* PtNi2Co2 in C2/m: DFT (r2SCAN) total magnetic moment per atom 1.15 Bohr magnetons per atom
* Sc4HfZr in C2/c: DFT (r2SCAN) total magnetic moment per atom 0.27 Bohr magnetons per atom
* Sc10Si3As3 in P-62m: DFT (r2SCAN) total magnetic moment per atom 0.00 Bohr magnetons per atom
* Mn2PuCeAs2O2 in P4mm: DFT (r2SCAN) total magnetic moment per atom 0.51 Bohr magnetons per atom
* Am2LaN3 in C2/m: DFT (r2SCAN) total magnetic moment per atom 2.00 Bohr magnetons per atom
* Co5Mg4Te3O18 in C2/c: r2SCAN+U total magnetic moment per atom 0.00 Bohr magnetons per atom
* A-site-ordered perovskite Fe4Cu3CeO12: r2SCAN+U total magnetic moment per atom 0.00 Bohr magnetons per atom
* PaK2Te3 in C2/m: r2SCAN+rVV10 total magnetic moment per atom 0.00 Bohr magnetons per atom
* BaCuSe2O6 in P2_1/c: r2SCAN+U total magnetic moment per atom 0.10 Bohr magnetons per atom
* Ba8Ag2P in C2/m: DFT (r2SCAN) total magnetic moment per atom 0.00 Bohr magnetons per atom
* Pt2NiCr in P4/mmm: DFT (r2SCAN) total magnetic moment per atom 0.97 Bohr magnetons per atom
* Cr2Se3 in R-3m: r2SCAN+rVV10 total magnetic moment per atom 1.20 Bohr magnetons per atom
* FeRuIrAl in F-43m: DFT (r2SCAN) total magnetic moment per atom 1.03 Bohr magnetons per atom
* A15 SnZr3 in Pm-3n: DFT (r2SCAN) total magnetic moment per atom 0.25 Bohr magnetons per atom
* La6FeIn2 in P-62m: DFT (r2SCAN) total magnetic moment per atom 0.00 Bohr magnetons per atom
* PuBeCsSe3 in P2_1/m: r2SCAN+rVV10 total magnetic moment per atom 0.83 Bohr magnetons per atom
* K3GdBr3Cl3 in R3: r2SCAN+rVV10 total magnetic moment per atom 0.70 Bohr magnetons per atom
* Ru4VHf5 in P4/mmm: DFT (r2SCAN) total magnetic moment per atom 0.00 Bohr magnetons per atom
* CoZr2Ge2 in C2/m: DFT (r2SCAN) total magnetic moment per atom 0.00 Bohr magnetons per atom
* PaCaCl6 in R-3: r2SCAN+rVV10 total magnetic moment per atom 0.12 Bohr magnetons per atom
* PuCoSrO6 in P-31c: r2SCAN+U total magnetic moment per atom 0.11 Bohr magnetons per atom
* WNaF5 in C2/c: r2SCAN+U total magnetic moment per atom 0.00 Bohr magnetons per atom
* Mo3Cr4 in I4/mmm: DFT (r2SCAN) total magnetic moment per atom 0.00 Bohr magnetons per atom
* CoSBr in Pmmn: r2SCAN+rVV10 total magnetic moment per atom 0.00 Bohr magnetons per atom